| compound | symmetry | functional | remark | ω_max(Γ) [1/cm] |
|---|---|---|---|---|
| La2Zr2O7 pyrochlore | - | r2SCANh | without LO-TO splitting | 747 |
| Li5 Nb1 O5 | C2/m | r2SCANh | without LO-TO splitting | 751 |
| Cu1 Li4 Ni3 O16 P4 | Pm | r2SCAN+U | without LO-TO splitting | 1129 |
| Ba3 O8 Ta2 | R-3m | r2SCANh | without LO-TO splitting | 892 |